1. Mg$_2$NF (space group I4$_1$/amd), biaxial ε$_∥$ = +1%, (110) plane: PBEsol ε$_⊥$ (normal to the (110) plane) -0.367 %